Compound & Symmetry & System & Theory & Remark & Result & observed \\
\hline
calcite-type VBO3 & - & j: 0.2, double counting: following, bands: pbesol, kelvin: 600 & PBEsol+DMFT at 600 K with J = 0.2 eV, paramagnetic & - & calculated paramagnetic-phase band gap from dynamical mean-field theory 2.19 eV; largest PM-state long-lived site magnetic moment along one axis calculated with DMFT 1.87 μ_B; largest equal-time local moment along one axis in DMFT 2.05 μ_B & - \\
MgV4O10 & P-1 & - & spin-polarised G0W0 from HSE06 (with r2SCAN+U's spin-orbit coupling added) & - & exchange splitting of the conduction band minimum from G0W0 on top of HSE06 including spin-orbit coupling 0.37 eV; QP band gap E_g (G0W0/HSE06, with SOC) 2.88 eV; HSE06+G0W0+SOC energy of the lowest empty d level relative to the conduction band minimum 0.00 eV & - \\
MAX-phase Mn2GaC & - & - & DFT-r2SCAN & - & ΔE_f -0.17 eV atom⁻¹ & - \\
SmFe2H6 & P6/mmm & - & DFT-r2SCAN & 4f moments left out & magnetic moment 0.00 Bohr magnetons per atom & - \\
NbWB2 & Amm2 & - & DFT-r2SCAN & - & atomic volume 10.8 Å³/atom & - \\
NaCl-type KH & - & - & DFT-HSE06 & - & calculated E_g (direct) 4.50 eV & - \\
intermetallic CaY3Rh8 & R3m, #160 & - & DFT-r2SCAN & - & modulus of rigidity (G) 64 GPa; Young's modulus (Y) 169 GPa & - \\
Co3Ni & P63/mmc & (30-31) surface & DFT-r2SCAN & - & surface formation energy 2.60 J/m^2 & - \\
zirconium selenide ZrSe3 & P21/m, #11 & - & r2SCAN+rVV10 & - & modulus of rigidity (G) 23 GPa; Young's modulus (Y) 56 GPa & - \\
neodymium phosphide NdP5 & P21/m, #11 & - & DFT-r2SCAN & - & density 3.84 g/cm^3; decomposition energy ΔE_d (compound minus competing phases) -32 meV per atom & - \\
intermetallic TaVMo & Imma, #74 & - & DFT-r2SCAN & - & ΔE_f -0.15 eV atom⁻¹ & - \\
Co2MnSn & F-43m & - & DFT-r2SCAN & - & highest magnetic moment on any atom 3.53 μ_B; magnetic polarization J 1.44 T; abs((N_↑ − N_↓)/(N_↑ + N_↓)) at E_F 62 %; magnetic energy difference ΔE = E_other − E_FM (lowest-energy other order) 58 meV per magnetic atom & Co2MnSn (Fm-3m): saturation magnetisation = 0.993 T (298 K, effective magnetisation, includes small anisotropy contribution; 100 nm film, ferromagnetic resonance); Co2MnSn (L2_1, Fm-3m): ordered moment = 3.6 μB (for Mn) \\
intermetallic NbNiAl(013) slab & Imma, #74 & - & DFT-r2SCAN & - & surface formation energy 2.53 J/m^2 & - \\
magnesium iridium boride Mg2Ir6B & Fm-3m, #225 & (111)-oriented surface & DFT-r2SCAN & - & surface formation energy 2.12 J/m^2 & - \\
Cr3SeI4Cl3 & P3m1, #156 & - & r2SCAN+rVV10 & - & bulk elastic modulus 20 GPa & - \\
zirconium zinc oxide Zr6ZnO & P-1, #2 & (1-11)-oriented surface & DFT-r2SCAN & - & surface formation energy 1.72 J/m^2 & - \\
intermetallic ZrFe3 & P63/mmc, #194 & - & DFT-r2SCAN & - & modulus of rigidity (G) 84 GPa; Young's modulus (Y) 211 GPa & - \\
brownmillerite-type Ca2Al2O5 & - & - & r2SCAN+rVV10 & - & atomic volume 11.2 Å³/atom & - \\
Gd4CoCd & F-43m & - & DFT-r2SCAN & - & ΔE_f -0.17 eV atom⁻¹ & - \\
Cu3AsSe4(010) slab & Pmn21, #31 & - & DFT-r2SCAN & - & E_vac − E_F 4.90 eV & - \\
Ba2Sn2Bi & Cmmm & - & DFT-r2SCAN & - & modulus of rigidity (G) 15 GPa; Young's modulus (Y) 40 GPa & - \\
magnesium zinc iron oxide MgZnFe4O8 & F-43m, #216 & - & r2SCAN+U & - & atomic volume 10.8 Å³/atom & - \\
rubidium scandium oxide RbScO2 & P63/mmc, #194 & (10-10)-oriented surface & DFT-r2SCAN & - & surface formation energy 0.69 J/m^2 & - \\
intermetallic ZrTiCr4 & P-3m1, #164 & - & the RPA on formation and cohesion (on r2SCAN's orbitals) & from hcp Ti & formation energy in the random phase approximation -0.06 eV atom⁻¹ & - \\